[DFT-PBEsol] zinc-blende ZnS(110), with one H2S for each top Zn, a third of them split into SH and H, band of the bend of SH bonded to three Zn (the lower in wavenumber of 2 such; one mode per cell) at the reacting site before the step S-H* + HfCl4 → S-HfCl3* + HCl, 1.2 nm² cell (remark: not checked against measurements; rough, from few k-points): in-plane IR intensity per cell (x + y) = 42 km/mol
[HSE06-D3(BJ)//r2SCAN+rVV10] hydroxylated (101) face of α-cristobalite (SiO2) bearing 4.9 Q³ silanols per nm², etch step (*NH)SiF(CH3)2 + HF(g) + H2O(g) → *NH2 + H2O(g) + SiF2(CH3)2(g) (HF breaking the last Si-N back bond, with H2O as the proton's relay), cell area 1.63 nm² (remark: not checked against measurements): E_coads (both molecules before reaction, negative when bound) = -1.33 eV, net energy change from isolated reactants to isolated products = -0.44 eV, E(adsorbed products) − E(separated reactants) = -1.39 eV, energy required to desorb both gaseous products = 0.95 eV
[DFT-HSE06] ferroelectric orthorhombic HfO2, Ta-Zr pair (TaHf–ZrHf), charge 0, spin 1/2, about C1 symmetry, nucleus: O with 3 Hf at 2.03 to 2.14 Å, 3.47 Å from the atom with the most spin (remark: the electron may be partly the host's own): N_p↑ − N_p↓ in the atom's PAW sphere = 0.003 electrons
[DFT-HSE06] a P vacancy with added H near the interface of Al2O3 on In-terminated InP(001), 2.0 Å into the InP from interface 1, the upper cation-terminated (001) face of InP against Al2O3 (remark: one site in one model; its depth differs with its charge): net spin magnetic moment in charge state -1 = 1 Bohr magnetons, nearest-neighbor distance of the H atom, to In, charge state -1 = 1.845 Å, q_IAO(H), charge state -1 = -0.16 e, maximum Hirshfeld spin moment on a single atom (In), charge state -1 = 0.25 Bohr magnetons
[PBEsol on rescaled r2SCAN geometries] Pd [Fm-3m], P bound to a monovacancy (remark: not checked against measurements; run without spin, though r2SCAN would give the crystal moments): common logarithm of the vacancy content per matrix atom that puts half of the P in P–vacancy complexes at 100 °C = -23.0, common logarithm of the vacancy content per matrix atom that puts half of the P in P–vacancy complexes at 400 °C = -13.6, common logarithm of the vacancy content per matrix atom that puts half of the P in P–vacancy complexes at 800 °C = -9.2
[rev-vdW-DF2] CHC adsorbed on Al/Cu-terminated η2-CuAl(001) (axes b < c < a): shortest adsorbate-to-substrate C–Al bond distance = 2.00 Å, C-C bond length of the adsorbed species = 1.25 Å, C–H bond length in the adsorbate = 1.08 Å
[harmonic transition-state theory on r2SCAN+rVV10//rev-vdW-DF2] MoH2Cp2* → MoH2(Cp)* + (Cp)* on Mo(110) precovered with 6.8 O per nm², supercell area of 1.75 nm² (remark: the same calculation in rev-vdW-DF2 missed its lab check on clean surfaces' barriers; an adsorbate's ring lies on the surface, and has nearly left its metal; may be too fast, as any rise to the separated fragments isn't counted): log₁₀ of the forward rate constant k_f (s⁻¹) at 200 °C = 9.5, log₁₀ of the forward rate constant k_f (s⁻¹) at 300 °C = 10.2, log₁₀ of the forward rate constant k_f (s⁻¹) at 400 °C = 10.6
[DFT-HSE06] BiSbTe3 [P2/m], Sn on Bi's site, an ordered alloy: shortest Sn–Te separation, defect charge -1 = 3.06 Å, magnitude of the Sn displacement from its lattice site for defect charge -1 = 0.02 Å
[harmonic transition-state theory on rev-vdW-DF2] Si2H6* → SiH3SiH2* + H* on the Si-terminated CoSi2(111) surface with 3.6 CO/nm² preadsorbed, supercell area of 1.12 nm² (remark: this method missed its lab check on clean surfaces' barriers; an adsorbed state may be short-lived): log10 k_b (s⁻¹ per site, unit coverages) at 300 °C = 3.5
[ωB97M-V//ωB97X-D3(BJ)] ligand redistribution TaH2F3(g) + SiH4(g) → TaH3F2(g) + SiH3F(g) (remark: not checked against measurements): activation enthalpy ΔH‡ at 298 K for the singlet pathway from isolated reactants = 55.5 kJ mol⁻¹
[LAK on r2SCAN geometries] InGaZnO4 (R3m) with Ce on 11.1% of the Zn sites (1.4×10²¹ cm⁻³), crystal with Ga and Zn in separate layers, periodic array of neutral dopants, at the undoped r2SCAN lattice, no spin-orbit coupling (remark: not checked against measurements; one dopant per cell can't show mixed charge states): number of delocalised electrons contributed per dopant = 1
[LAK on r2SCAN geometries] amorphous GaZnO_x (Ga/Zn = 5/1), O atom (bonded to 3 Ga at 1.83 to 2.04 Å), sample 7, generated by quenching, no defect introduced (remark: such values missed their lab check; a learned potential made the glass): ¹⁷O C_Q = 6.44 MHz
[DFT-PBEsol] Ru(0001), with a quarter layer of O in hcp hollows (2×2), band of the C-C stretch of CH bonded to two C and Pt (mixed with the bend of CH bonded to two C and Pt; C-C stretch of CH3 bonded to C; the 3rd highest in wavenumber of 3 such; one mode per cell) at the reacting site after the step Pt(MeCp)Me3 → Pt(MeCp)Me2* + Me*, 1.0 nm² surface cell (remark: not checked against measurements; the product may have lower forms): out-of-plane IR intensity per cell = 0.3 km/mol
[optB88-vdW//rev-vdW-DF2] reaction CoCp(CO)2(g) + 1/6 (CH3)2NNH2(g) → Co(s) + CpH(g) + 1/3 HCN(g) + 2 CO(g) (remark: this method missed its lab check, putting depositions too far uphill): reaction energy from total electronic energies = 2.14 eV, free energy change of the reaction at 200 °C, 1 bar of each gas = 0.42 eV, free energy change of the reaction at 300 °C, 1 bar of each gas = 0.10 eV, free energy change of the reaction at 400 °C, 1 bar of each gas = -0.22 eV
[r2SCAN+rVV10] wurtzite-phase Al0.67Sc0.33N(0001) capacitor with IrO2-terminated SrIrO3(001) top and bottom electrodes shorted together, 8 cation planes thick, ordered alloy with zigzag chains of the rarer cation, cubic perovskite SrIrO3 strained to fit the film, single domain, polarity named as it started, at the interface that the polarization points away from (remark: not checked against measurements; the electrode is strained by up to 5.1%; the film didn't stay uniform, so its phase and any polarization are only the starting ones; an electrode reconstructed; an interface reacted; the film reconstructed here): areal density of N(film)–Sr(electrode) contacts = 1.2 per nm², smallest interatomic separation between film-side N and electrode-side Sr = 2.54 Å, average N–Sr contact length (N in the film, Sr in the electrode) = 2.54 Å, areal density of Sc(film)–Ir(electrode) contacts = 10.9 per nm², smallest interatomic separation between film-side Sc and electrode-side Ir = 2.78 Å, average Sc–Ir contact length (Sc in the film, Ir in the electrode) = 3.12 Å
[DFT-r2SCAN] InP [F-43m], ordered alloy with bismuth at a site fraction x = 1/8 on the phosphorus sublattice, neutral In8P7Bi supercell, space group F-43m, uniaxial tension along [111], all other stress components relaxed: true stress at 15% elongation = 10.6 GPa, true stress at 16.2% elongation = 10.6 GPa, true stress at 17.5% elongation = 10.2 GPa
[ωB97M-V/SMD//B3LYP-D4] the aqueous cleavage of the Si-O bond of SiF3-OSi(OH)3 (a cluster model of SiO2) by H3PO4, 1 further explicit water, etchant at 1 mol/L, associative path (remark: this method missed its lab check; the change with temperature is unreliable): Gibbs energy of activation at 80 °C taken as the largest increase from the reactants or any preceding minimum = 57.3 kJ mol⁻¹, lg(k/s⁻¹) per bond from Eyring theory at 80 °C and c(etchant) = 1 mol/L = 4.4, Gibbs energy of activation at 160 °C taken as the largest increase from the reactants or any preceding minimum = 73.8 kJ mol⁻¹, lg(k/s⁻¹) per bond from Eyring theory at 160 °C and c(etchant) = 1 mol/L = 4.1
[PBEsol on HSE06 geometries] beta-Ga2O3, Ca-Cl pair (CaGa–ClO), charge +1, spin 1/2, on the O site with 3 Ga at a mean 1.91 Å and the Ga site with 6 O at a mean 2.00 Å, about C1 symmetry, nucleus: Ga with 4 O at 1.81 to 1.91 Å, 1.91 Å from the atom with the most spin: C_Q(⁶⁹Ga) = 23.3 MHz, atomic spin population (Voronoi partitioning) = -0.003 electrons
[rev-vdW-DF2] reaction SiH3CH3* → CH3* + SiH3* on Si-terminated MnP-type RhSi(011) (axes b < a < c) precovered with 8.8 CH3 per nm², supercell area of 1.58 nm² (remark: this method missed its lab check on clean surfaces' barriers; the layer has a lower arrangement that the search missed; counts from the reactant's rearranged layer; the top may be too high, as its layer is in a higher form than the reactant's; the search may have missed a lower arrangement of the layer; only an estimate, as no saddle converged; it binds differently on the clean surface): ΔΔE_TS (covered − clean, each vs. gas phase) = 1.73 eV
[r2SCAN with semicore states] amorphous phase of In-Ga-Zn-O with 5:1:6 cation stoichiometry, In atom (bonded to 5 O at 2.07 to 2.23 Å), sample 6, generated by quenching, no defect introduced (remark: such values missed their lab check, which had only other elements; a learned potential made the glass; the sign means little, as η is near 1): ¹¹⁵In NMR quadrupolar coupling parameter C_Q = 318 MHz
[DFT-r2SCAN] h-BN [P6_3/mmc], C-Mg pair (CB–MgB), at the measured lattice, charge +1, C1 symmetry, atom: the defect's C, with 3 N as neighbours: Einstein frequency along the stiffest axis (all other atoms fixed) = 1290 cm-1, second-highest vibrational wavenumber from the single-atom partial Hessian (all other atoms frozen) = 1123 cm-1, ν̃_E (softest axis, all other atoms fixed) = 695 cm-1
[rev-vdW-DF2] reaction ZrCp2* → Zr(Cp)* + (Cp)* on Al-terminated D023-ZrAl3(110) (remark: this method puts whole depositions too far uphill): ΔE_rxn (species adsorbed separately) = -0.43 eV
[PBEsol ΔSCF on r2SCAN+rVV10 geometries] clean Cu(100) surface, surface Cu atom (bonded to 8 Cu, and to Xe of the adsorbate; level with the adsorbate-free surface's top heavy atom) beside reacted XeF2 (split into Xe (on Cu) and 2 × F (on Cu)), at a coverage of 0.99/nm² (remark: its lab check passed, but had no case like this; other products may be lower): Cu 2p3/2 binding energy (referenced to the Fermi level, calibrated to one measured line) = 932.49 eV, ΔE_B(Cu 2p3/2) relative to the substrate line = -0.32 eV
[DFT-PBEsol] zirconium diffusion along the Σ5 (210)[001] symmetric tilt grain boundary in fcc aluminum (remark: the same calculation in r2SCAN missed its lab check): activation enthalpy of diffusion in the [001] direction, including any defect formation enthalpy = 1.29 eV, activation enthalpy of diffusion in the [1-20] direction, including any defect formation enthalpy = 1.54 eV
[DFT-r2SCAN] amorphous InZnO_x (In/Zn = 1/5), O atom (bonded to 4 Zn; 3.04 Å from the defect) at an O vacancy (charge 0; the missing O was bonded to 2 In and 2 Zn; nearest metals Zn at 1.7 Å, In at 1.9 Å, In at 2.3 Å, Zn at 2.3 Å and Zn at 2.9 Å) (remark: such values missed their lab check; a learned potential made the glass; it may ionize in a larger cell): ¹⁷O C_Q = 5.28 MHz, EFG tensor asymmetry = 0.33
[DFT-HSE06] wurtzite AlN [P6_3mc], O-Sc pair (ON–ScAl), lowest-energy structure taken separately for each charge (remark: not checked against measurements): lowest of the three principal elastic dipole components, charge +1, Fermi level pinned to the VBM (positive = lattice dilation) = 4.6 eV, elastic dipole P_mid (intermediate eigenvalue, positive for outward expansion of the crystal), charge +1, E_F = VBM = 7.1 eV, maximum eigenvalue of the elastic dipole tensor P_ij for q = +1 and E_F = E_VBM (positive = expansive) = 9.9 eV
[DFT-r2SCAN] amorphous phase of In-Ga-Zn-O with 1:4:1 cation stoichiometry, O atom (neighbours Ga at 1.87 Å (which has 4 O), Ga at 1.90 Å (5 O), Zn at 2.00 Å (4 O)), sample 4, generated by quenching, no defect introduced (remark: not checked against measurements; a learned potential made the glass): ΔE_B(O 1s, initial state) with respect to the pristine-film O average = -0.33 eV
[RPBE] P GB diffusion in fcc Ir (along the Σ3(111)[1-10] STGB) (remark: the same calculation in r2SCAN missed its lab check): substitutional P energy relative to the most stable P site there = 0.00 eV, energy of the P_Ir–V_Ir pair relative to the most stable P state there = 0.34 eV
[HSE06 on r2SCAN+rVV10 geometries] Hf0.5Zr0.5O2:Tb (Pca2₁, 6.25% cation-site substitution, 1.56% of O sites vacant for charge balance), zero stress, single Hf15Zr15Tb2O63 SQS, homogeneous polarization switching via the tetragonal phase (remark: 4f levels left out): calculated band gap (at the transition state) = 5.27 eV
[DFT-HSE06] O dangling bond (backed by one Si) with added H near the interface of SiO2 on Si(111) (model 2), 0.7 Å from interface 2 on the amorphous SiO2 side (remark: one site in one model; a lower structure may be missing; this method missed its lab check): E_b(H) at constant q = 0 (vs. free H atom, E_b > 0 means bound) = 4.63 eV, E_b vs. free H atom (E_F = E_V of Si, positive if bound) = 4.63 eV, binding energy referenced to a single H atom in vacuum (Fermi level midway between the Si VBM and CBM, positive for exothermic binding) = 4.32 eV, E_b vs. free H atom (E_F = E_C of Si, positive if bound) = 3.76 eV
[r2SCAN+rVV10 on rescaled rev-vdW-DF2 geometries] Mg in place of one Ti atom 3.1 Å below the Si/Ti-terminated TiSi(210) surface, axes b < c < a (remark: the same calculation in rev-vdW-DF2 missed its lab check on pure metals): formation energy of substitutional Mg on the Ti site (referenced to the elemental solids) = 2.26 eV, impurity segregation energy, E(this site) − E(same site type 5.1 Å deep) = -0.20 eV
[HISS] H_i near the Si3N4/GaN interfaces (polar faces of GaN), 2.7 Å deep in amorphous Si3N4, from the Ga-face GaN(0001) interface (no. 1), bonded to 1 N (charge +2) or 1 Si (charge -1), E_F at the GaN valence-band edge, referred to H2 molecules (remark: one site in one model; the H stays a proton, with its electrons on the stack's own atoms; not checked against measurements): formation energy for a defect charge of 0 = 0.54 eV